First-principles data

## Rh(EtCp)(chd) adsorbed on Rh(111), chd: 1,3-cyclohexadiene
rev-vdW-DF2 results
shortest bond from adsorbate C to surface Rh: 2.26 Å
longest C-C bond length within the adsorbate: 1.54 Å
longest Rh-C bond length within the adsorbate: 2.39 Å